Formula & Space group & Functional & Ratio of absorption cross-section to particle volume for a small sphere suspended in water at wavelengths of 400 to 700 nm [μm²/μm³] & Ratio of absorption cross-section to particle volume for a small sphere suspended in water at wavelengths of 700 to 1350 nm [μm²/μm³] \\
\hline
La$_3$Pt$_2$Si$_4$ & C2/m & DFT (r2SCAN) & 16 & 6.9 \\